DFT results

When a neutral Cu vacancy in CsCuBr3 in C2221 (40-atom cell) is calculated with r2SCAN+D3(BJ), the max. atomic spin moment ms is 0.498 μ_B.
When LiCaUF8 in I-4 is calculated with DFT-r2SCAN, the max. atomic spin moment ms is 1.009 μ_B.